First-principles data

Ba2O4V (I4/mmm) (+2% biaxial strain parallel to (100)) was studied in MACE-MPA-0 (machine-learned potential), where its energy relative to the unstrained cell equals 5.663 meV/atom and its mean in-plane stress, positive in tension equals 2.788 GPa.
S2SnTe2Zr (P3m1) (+1.5% [11-20] uniaxial strain) was studied in LDA, where its volume equals 26 Å³/atom.
Within RPA@r2SCAN, GeSnV6 (Pm-3) is found to have an energy of mixing from V3Sn and V3Ge in the Pm-3n structure of 19.30 meV/atom.
O2YZr (P4/mmm) was studied in r²SCAN, where its density equals 6.855 g/cm³, its mean distance to the nearest neighbour equals 2.340 Å, its lattice constant a equals 3.309 Å, its lattice constant c equals 4.692 Å and its mean distance from the O site to its 6 nearest neighbours equals 2.342 Å.
Within optB86b-vdW, As3Mg2PPbSn (P1) (remark: doubtful: the gap is so narrow that the bands may be inverted) is found to have a hole mass (harmonic mean over directions) of 0.083 m_e.
LaNaSe4Sr2 (P2/m) (cell parameters taken from NaSr2LaS4) was studied in PET-OMAD-S (machine-learned potential), where its lowest optical phonon at the zone centre (negative if imaginary) equals 46.29 cm⁻¹.
In2Sc3N5 (C2/m) was studied in optB86b-vdW (remark: doubtful: it includes the strain energy of another functional's geometry), where its formation energy equals -1.2 eV/atom.
Within HSE12, Ba2O4Sn (Pbam) (cell parameters taken from Ba2PtO4) is found to have a calculated smallest direct gap of 4.729 eV.
Within HSE06+D3(BJ), Hf2S4SeSnTe (Cm) is found to have a calculated smallest direct gap of 1.201 eV.
YHOSe (P21/m) was studied in MACE-MPA-0 (machine-learned potential), where its volume equals 17 Å³/atom.
Heusler TiFe2Sn (Fm-3m) (+5.4% shear strain between [001] and [110]) was studied in LDA, where its lowest optical phonon at the zone centre (negative if imaginary) equals 230.3 cm⁻¹.
Within PBEsol, Pb7Si4Sn (P1) is found to have a volume of 30 Å³/atom.